According to r²SCAN+rVV10, initially bare Al(110), after adsorbing 6.7 I per nm² (0.90 nm² cell) (remark: from a provisional projection) has a mean ICOHP in the starting surface of the aluminum–aluminum back bonds that remain intact, surface Al subsequently bonded to 1 added I of -2.21 eV and an avg. ICOHP (Al–Al back bonds, intact), after modification, surface Al bound to 1 added I of -2.03 eV.